Simulation summary

crystal	case	method	remark	activation energy of non-dissociative desorption at 250 °C (Arrhenius) [eV]	base-10 logarithm of the Arrhenius A factor for non-dissociative desorption in s⁻¹ at 250 °C	log10 of the rate constant for non-dissociative desorption in s⁻¹ at 150 °C	log10 of the rate constant for non-dissociative desorption in s⁻¹ at 250 °C
Ru(0001) (clean surface)	(cyclopentadienyl)tris(dimethylamido)hafnium adsorbed on a full inhibitor layer of butanal (bound by butanal → C4H7O* + ½ H2; 3.8 per nm²), 1.57 nm² cell	transition-state theory on r2SCAN+rVV10	not checked against measurements; with estimated vibrations	0.66	19.1	11.3	12.8